Calculated properties

r²SCAN predicts that Er in P63/mmc (remark: 4f moments left out) has a logarithmic volume derivative of the magnetic moment of 0.49 and a bulk modulus −V(∂P/∂V) of 44.3 GPa. Measurements on Er (P63/mmc) find a bulk modulus of 44.913 GPa (hcp, adiabatic). r²SCAN gives InLa4Ge3 in Pmm2, no. 25 a logarithmic volume derivative of the magnetic moment of -0.07 and a bulk modulus −V(∂P/∂V) of 61.8 GPa. r²SCAN predicts that Sc5La in Cm, no. 8 has a logarithmic volume derivative of the magnetic moment of 1.65 and a bulk modulus −V(∂P/∂V) of 46.5 GPa. r²SCAN gives Al3Y10Sb3 in P-62m, no. 189 a logarithmic volume derivative of the magnetic moment of 3.66 and a bulk modulus −V(∂P/∂V) of 63.3 GPa.